* amorphous InGaZnO4 (cooled at 270 K/ps), Ga atom (bonded to 4 O; 3.97 Å from the defect) at an O vacancy (charge +2; the missing O was bonded to 1 In, 1 Ga and 1 Zn; nearest metals Ga at 1.7 Å, Zn at 2.4 Å, In at 2.9 Å, Zn at 3.1 Å and In at 3.6 Å): LAK on r²SCAN geometries (remark: such values missed their lab check; a learned potential made the glass; the structure isn't a minimum in HSE06) NQCC C_Q for Ga-71 16.9 MHz
* Zn and Ti co-doped wurtzite AlN (25% and 25% of cation sites, respectively), cell and ions relaxed to zero stress, single Al24Zn12Ti12N48 SQS cell: HSE06 (remark: not checked against measurements) a-axis lattice parameter 3.197 Å, c-axis lattice parameter 5.063 Å
* MoCl5 adsorbed on amorphous SiO2 with 2.1 OSiMe3 and 2.1 OH per nm², coverage 0.69 per nm², intact: HSE06-D3//r²SCAN+rVV10 (remark: not checked against measurements; distant slab atoms move, so it may depend on the cell's size; one small patch, and a learned potential made the glass; the surface is metastable, as it has a lower form) E_ads (negative for stable adsorption) -0.95 eV
* amorphous In-Zn oxide (In:Zn = 2:1), Zn atom (bonded to 4 O; 3.74 Å from the defect) at an O vacancy (charge 0; the missing O was bonded to 3 In; nearest metals In at 1.6 Å, In at 2.0 Å, In at 2.3 Å, In at 3.6 Å and In at 3.6 Å): LAK on r²SCAN geometries (remark: such values missed their lab check; a learned potential made the glass; it may ionize in a larger cell) nuclear quadrupole coupling constant C_Q of ⁶⁷Zn -18.0 MHz
* Pd adatom on pristine freestanding monolayer h-BN: r²SCAN+rVV10 (remark: this method missed its lab check) E_bind at the most favourable binding site, free-atom reference, positive when bound 1.29 eV, energy at the penetration transition state, referenced to the free atom 5.69 eV, energy of the Pd atom at its global minimum site, bulk Pd as reference 3.15 eV, energy change on moving one Pd atom from the bulk to the transition state for crossing the sheet 10.13 eV
* bare Co(0001) surface, reaction MoCl5 → MoCl4* + Cl* (dissociative adsorption), periodic surface cell, 0.84 nm²: r²SCAN+rVV10 (remark: the saddle covers only a later part of the step; the saddle may be that of another motion) Bader net atomic charge on the reacting Co atom, transition state 0.14 e, Bader net atomic charge on the reacting Mo atom, transition state 1.35 e, Bader net atomic charge on the reacting Cl atom, transition state -0.56 e
* Si(100)(2×1)-Br, one Br atop each dimer atom, etch step (*Si)2(*SiBr)SiBr + H(g) → Si-H-Si, with the radical bridging the two atoms whose bond has parted (H• breaking the Si-Si back bond), 1.18 nm^2 surface supercell: rev-vdW-DF2//r²SCAN+rVV10 (remark: r2SCAN+rVV10 missed its lab check on barriers; semilocal DFT tends to lower or remove radicals' barriers; the saddle covers only a later part of the step) Ea from the initial state of the path 0.19 eV, energy of the transition state relative to the isolated reactants -0.67 eV
* zb-GaN:Zn,Hf with Zn on 16.7% and Hf on 16.7% of cation sites, cell and ions relaxed to zero stress, single Ga32Zn8Hf8N48 SQS cell: r²SCAN+rVV10 volume per cation 23.98 Å^3
* gaseous LuI3⁺, doublet, cation of: lutetium triiodide: ωB97X-D3(BJ) minimum center–ligand bond length r(Lu–I) 2.640 Å, largest Lu–I separation between centre and ligand 2.752 Å, I-Lu-I bond angle (min.) 72 °, largest angle subtended at Lu by two I atoms 119 °
* abstraction SiCl(CH3)3(g) + H(g) → SiCl(CH2)(CH3)2(g) + H2(g): r²SCAN-D4//ωB97X-D3(BJ) ΔH_rxn at 298 K -21.1 kJ/mol
* monoclinic HfO2 [P21/c], interstitial H, charge 0, spin 1/2, about C1 symmetry, nucleus: O with 3 Hf at 2.05 to 2.14 Å and 1 H at 2.18 Å, 2.18 Å from the atom with the most spin: DD-PBE0 on HSE06 geometries (remark: this charge is never the stable one) isotropic ¹⁷O HFCC -17.0 MHz, ¹⁷O dipolar hyperfine coupling T (A∥ = a_iso + 2T) -4.82 MHz, ¹⁷O quadrupole coupling constant -0.66 MHz, atomic spin population (Voronoi partitioning) 0.027 electrons
* clean Ru(0001) compared with amorphous Ta2O5 with an OH density of 4.7 nm⁻², initial uptake of RuO4 with no inhibitor, 10 Pa precursor partial pressure: transition-state theory on rev-vdW-DF2//r²SCAN+rVV10 (no better than guessing on published processes) (remark: this method missed its lab check on sticking probabilities; first steps on ideal surfaces, not a film's selectivity; one patch of a glass that a learned potential made; the limits are for a further step that takes 1 s or no time; the slab has a lower form; this approach missed its lab check on selectivity; uptake on Ru(0001) may be too high; uptake on Ta2O5 may be too low) minimum log10 ratio of the uptake rate on Ru(0001) to that on Ta2O5 at 150 °C 15.0, minimum log10 ratio of the uptake rate on Ru(0001) to that on Ta2O5 at 250 °C 13.1, minimum log10 ratio of the uptake rate on Ru(0001) to that on Ta2O5 at 350 °C 11.7, upper bound of log_10(r_Ru(0001)/r_Ta2O5), r = uptake rate, at 150 °C 24.7, upper bound of log_10(r_Ru(0001)/r_Ta2O5), r = uptake rate, at 250 °C 23.3, upper bound of log_10(r_Ru(0001)/r_Ta2O5), r = uptake rate, at 350 °C 22.4
* aqueous cleavage of the Ge-H bond of GeH(GeH3)2-H (a cluster model of germanium) by water (helped by F⁻), 1 M etchant, +3 explicit H2O, direct reaction, no adduct formed: r²SCAN-D4/SMD//B3LYP-D4 (remark: this method missed its lab check; ωB97M-V's barriers for Ge and SiGe are far above those from measured etch rates) free energy of activation ΔG_act (25 °C, max. rise from reactants or any prior minimum) 144.6 kJ/mol, base-10 logarithm of the per-bond Eyring rate in s⁻¹ at 25 °C and an etchant concentration of 1 mol L⁻¹ -12.5
* single gas-phase pair of neutral Co and Au atoms, spin-polarized (unrestricted), lowest state found: scalar-relativistic PBE0 (remark: unlike r2SCAN's) Nα − Nβ at R = 1 Å 0.00, Nα − Nβ at R = 1.5 Å 4
* the aqueous equilibrium [TiO(H2O)5]²⁺ + C5H8O2 ⇌ [Ti(C5H7O2)(OH)(H2O)3]²⁺ + 2 H2O, ligand, in any protonation state: acetylacetonate: PBE0-D3(BJ)/SMD//B3LYP-D4 with no outer waters (remark: not checked against measurements, and ωB97M-V/SMD's mean absolute error on binding constants is 8.1 log units) log K at 25 °C 5.6
* the reaction CCHCHCHC* → CCHCHCC* + H* on Al/Ir-terminated IrAl(110): optB88-vdW//rev-vdW-DF2 (remark: the same calculation in rev-vdW-DF2 missed its lab check) barrier height from the adsorbed reactant to the transition state 1.97 eV